| compound | symmetry | system | functional | remark | surface energy [J/m2] |
|---|---|---|---|---|---|
| Y₃Cu₂(110) | Cmmm, orthorhombic | 12.7 Å film | LDA | doubtful: it includes the strain energy of another functional's geometry | 1.32 |
| MnCoGa(110) | I4mm, tetragonal | 8.3 Å film | PET-OMat-S (machine-learned potential) | - | 1.34 |